DFT results

Calculations on ordered Ga0.6Al0.4P0.8Sb0.2 [C2] with MACE-MPA-0+D3(BJ) (machine-learned potential) yield an average volume per atom of 21.7 Å3/atom. Calculations on a (010) slab of P4N6O [Pnnm] (10.3 Å thin film) with AM05 yield a calculated smallest direct gap of 2.553 eV. Calculations on a neutral vacancy on the C sublattice (next to 3 Hf and 3 Nb) in NbHf2C3 [P-3m1] (supercell of 24 atoms) with DFT-r2SCAN yield a DOS within ~0.4 eV of EF of 0.244 states/eV per atom. Calculations on In replacing Al (next to 12 Al) in Al7Au [Fm-3m] (on 1 of 56 sublattice sites) with AM05 (remark: doubtful) yield a DOS within ~0.4 eV of EF of 0.377 states/eV per atom. Calculations on Cr substituting for Ti in ZrTi2Pt9 [P4/mmm] (1 in 4) with DFT-r2SCAN yield a DOS spin polarization near EF of 25.19 %, a net μ_spin per cell of 3.688 μ_B and a maximum site-projected spin moment of 3.558 μ_B. Calculations on W replacing Lu in zircon-type VLuO4 [I41/amd] (on 1 of 6 sublattice sites) with DFT-PBEsol (remark: doubtful: the moment doesn't fit the electron count, so bands are partly filled on this k-mesh) yield a net μ_spin per cell of 0.843 μ_B and a maximum site-projected spin moment of 0.294 μ_B. Calculations on neutral antisite Pt on the Pd sublattice in AgPdPt2Sc4 [R-3m] (relative to the pure elements, supercell of 32 atoms) with r2SCAN+rVV10 yield an E_form of -0.72 eV. With r2SCAN+rVV10, we obtain for a neutral K interstitial defect in WAs2 [C2/m] (supercell of 36 atoms, under arsenic-rich conditions) an E_form of 7.97 eV. Calculations on a (11-20) slab of LaLuO2 [R-3m] (6.7 Å thin film) with DFT-PBEsol yield a DOS within ~0.2 eV of EF of 0.549 states/eV per atom. Calculations on Cr8C5P3 [C2] with DFT-PBEsol yield a calculated band-gap energy of 0.00 eV. With BEEF-vdW, we obtain for a (11-20) slab of ordered Sr0.5Ca0.5AuZn [P-3m1] (11.3 Å thin film) an electron work function of 3.54 eV. With DFT-r2SCAN, we obtain for neutral antisite Ag on the Y sublattice (next to 5 Ag and 3 Ga) in GaAg3Y4 [R-3m] (supercell of 32 atoms) an average displacement of first-nearest-neighbor atoms away from the defect site of -0.003 Å and a greatest distance moved by any host atom of 0.170 Å.